DFT results

Fe₅Ni₂ [C2/m, no. 12] | DFT (PBE) (remark: doubtful: it includes the strain energy of another functional's geometry) | formation energy: 0.06 eV atom⁻¹